Simulation summary

When the (110) surface of VW3 (Fm-3m) (4.4 Å film) is calculated with PBEsol, the surface energy is 3.43 J/m2.